First-principles data

Ca₂CuF₆ (#64) by r²SCAN shifted to the HSE06 gap => refractive index at 589 nm (along a) 1.48, refractive index at 589 nm (along b) 1.46, refractive index at 589 nm (along c) 1.46
Ba₂CuZnFe₂F₁₄ (#15) by r²SCAN+U shifted to the HSE06 gap => refractive index at 589 nm (at 18° from a) 1.52, refractive index at 589 nm (along b) 1.53, refractive index at 589 nm (at 20° from c) 1.54
SrAu₂P₄ (#70) by r²SCAN shifted to the HSE06 gap => refractive index at 589 nm (along a) 4.11, refractive index at 589 nm (along b) 4.83, refractive index at 589 nm (along c) 3.79
Rb₂KAgF₆ (#87) by r²SCAN shifted to the HSE06 gap => refractive index at 589 nm (across c) 1.61, refractive index at 589 nm (along c) 1.63
K3Mg2Br7 (Cmmm) by r²SCAN+rVV10 shifted to the HSE06 gap => refractive index at 589 nm (along a) 1.77, refractive index at 589 nm (along b) 1.77, refractive index at 589 nm (along c) 1.78
Mg₃Cd₂O₄(OH)₂ (#164) by r²SCAN+rVV10 shifted to the HSE06 gap => refractive index at 589 nm (across c) 1.86, refractive index at 589 nm (along c) 1.92
KTlMgBr₄ (#11) by r²SCAN+rVV10 shifted to the HSE06 gap => refractive index at 589 nm (along b) 1.85, refractive index at 589 nm (nearly perpendicular to the bc plane) 1.87, refractive index at 589 nm (at 7° from c) 1.89
cotunnite-type PbBr₂ (#62) by r²SCAN+rVV10 shifted to the HSE06 gap => refractive index at 589 nm (along a) 2.46, refractive index at 589 nm (along b) 2.51, refractive index at 589 nm (along c) 2.46; vs measured: refractive index 2.53 (white light)
Li₂Sc₂TiS₆ (#12) by r²SCAN shifted to the HSE06 gap => refractive index at 589 nm (perpendicular to the ab plane) 2.78, refractive index at 589 nm (along a) 3.33, refractive index at 589 nm (along b) 3.39
BaDyFe4O7 (P1) by r²SCAN+U shifted to the HSE06 gap => refractive index at 589 nm (at 31° from c) 2.14, refractive index at 589 nm (at 50° from b) 2.15, refractive index at 589 nm (along a) 2.50
K₃B₃O₄(OH)₄·2H₂O (#36) by r²SCAN shifted to the HSE06 gap => refractive index at 589 nm (along a) 1.54, refractive index at 589 nm (along b) 1.53, refractive index at 589 nm (along c) 1.51
TbYSi₂O₇ (#5) by r²SCAN shifted to the HSE06 gap => refractive index at 589 nm (at 3° from c) 1.69, refractive index at 589 nm (along b) 1.74, refractive index at 589 nm (nearly perpendicular to the bc plane) 1.75
Na2PtSe2 (Cmc21) by r²SCAN shifted to the HSE06 gap => refractive index at 589 nm (along a) 3.29, refractive index at 589 nm (along b) 2.50, refractive index at 589 nm (along c) 2.75
KYbP₂O₇ (#14) by r²SCAN shifted to the HSE06 gap => refractive index at 589 nm (at 10° from a) 1.51, refractive index at 589 nm (at 28° from c) 1.52, refractive index at 589 nm (along b) 1.52
BaScTe₂F (#123) by r²SCAN+rVV10 shifted to the HSE06 gap => refractive index at 589 nm (across c) 3.52, refractive index at 589 nm (along c) 2.58
AlPo (P63/mmc) by r²SCAN shifted to the HSE06 gap with spin–orbit coupling => refractive index at 589 nm (across c) 3.91, refractive index at 589 nm (along c) 3.36
TlAcI (#164) by r²SCAN shifted to the HSE06 gap with spin–orbit coupling => refractive index at 589 nm (across c) 3.61, refractive index at 589 nm (along c) 3.41
HfBr₂Cl₆ (#15) by r²SCAN+rVV10 shifted to the HSE06 gap => refractive index at 589 nm (nearly perpendicular to the bc plane) 1.76, refractive index at 589 nm (along b) 2.11, refractive index at 589 nm (at 3° from c) 2.19
Rb₂CaSi₄O₁₀ (#2) by r²SCAN shifted to the HSE06 gap => refractive index at 589 nm (at 25° from b) 1.54, refractive index at 589 nm (at 41° from a) 1.54, refractive index at 589 nm (at 16° from c) 1.55
Rb₂UOS₃ (#71) by r²SCAN+rVV10 shifted to the HSE06 gap => refractive index at 589 nm (along a) 2.35, refractive index at 589 nm (along b) 3.31, refractive index at 589 nm (along c) 2.95
LiSrNpO₅ (#15) by r²SCAN shifted to the HSE06 gap => refractive index at 589 nm (at 48° from a) 2.03, refractive index at 589 nm (along b) 2.05, refractive index at 589 nm (at 22° from c) 2.07
CsRb3Np2S6 (C2/m) by r²SCAN+rVV10 shifted to the HSE06 gap => refractive index at 589 nm (at 19° from c) 2.13, refractive index at 589 nm (at 10° from b) 2.29, refractive index at 589 nm (at 34° from a) 2.43
K₂Cu₂NpTe₄ (#12) by r²SCAN+rVV10 shifted to the HSE06 gap => refractive index at 589 nm (at 6° from a) 1.66, refractive index at 589 nm (at 17° from b) 2.65, refractive index at 589 nm (at 27° from c) 2.76
Ba₅Bi₂OS (#123) by r²SCAN+rVV10 shifted to the HSE06 gap => refractive index at 589 nm (across c) 3.21, refractive index at 589 nm (along c) 3.54